Simulation summary

Task: estimate the DFT-r2SCAN result for Am1 O4 Rb3 (P2/c).
Answer: mean electron mass 5.30 m_e

Q: What does DFT-r2SCAN give for Ho1 Na1 O12 P4 (P2₁/c)?
A: The mean electron mass is 0.54 m_e.

Q: What does r2SCAN+rVV10 give for CH7F5N6O2S (P-1)?
A: The mean electron mass is 14.00 m_e.

Task: estimate the r2SCAN+rVV10 result for C₁₃H₁₃N₃O₂S (P-1).
Answer: mean electron mass 7.50 m_e

Task: estimate the r2SCAN+rVV10 result for PuO₂(O₂)·4H₂O (C2/c).
Answer: mean electron mass 13.00 m_e

Q: What does DFT-r2SCAN give for Ba1 O12 P2 W2 (P2₁/c)?
A: The mean electron mass is 5.90 m_e.

Task: estimate the r2SCAN+rVV10 result for La1 Rb1 Se1 Te1 (R3m).
Answer: mean electron mass 0.64 m_e

Q: What does r2SCAN+U+rVV10 give for Cl7 Mn2 Rb2 Tl1 (I4/mmm)?
A: The mean electron mass is 3.20 m_e.